Calculated properties

GGA-PBEsol predicts that Hf2TiVO8 in C2/m has a density of states within about 0.4 eV of the Fermi level of 0.282 states/eV per atom, a spin polarisation near the Fermi level of 94.60 % and a largest spin moment on one atom of 0.964 μB.